{"compound": "Be + Nb system (two neutral atoms in free space)", "system": "lowest state found, impact parameter b = 0, vs. E_cm", "method": "scalar-relativistic MP2", "remark": "not checked against measurements", "distance of closest approach (at 1000 eV) [Å]": 0.3512, "distance of closest approach (at 3000 eV) [Å]": 0.2084}
{"compound": "Fe + Tl system (two neutral atoms in free space)", "system": "lowest state found, impact parameter b = 0, vs. E_cm", "method": "scalar-relativistic CCSD(T)", "remark": "not checked against measurements; less sure, as one determinant describes the pair poorly", "distance of closest approach (at 300 eV) [Å]": 0.890}
{"compound": "Br + Zr system (two neutral atoms in free space)", "system": "lowest state found, impact parameter b = 0, vs. E_cm", "method": "scalar-relativistic ωB97M-V", "remark": "not checked against measurements", "distance of closest approach (at 1 eV) [Å]": 1.870, "distance of closest approach (at 3 eV) [Å]": 1.803, "distance of closest approach (at 10 eV) [Å]": 1.651, "distance of closest approach (at 30 eV) [Å]": 1.437, "distance of closest approach (at 100 eV) [Å]": 1.149, "distance of closest approach (at 300 eV) [Å]": 0.879}
{"compound": "K + Re system (two neutral atoms in free space)", "system": "lowest state found, impact parameter b = 0, vs. E_cm", "method": "scalar-relativistic ωB97M-V", "remark": "not checked against measurements", "distance of closest approach (at 300 eV) [Å]": 0.843, "distance of closest approach (at 1000 eV) [Å]": 0.609, "distance of closest approach (at 3000 eV) [Å]": 0.4318}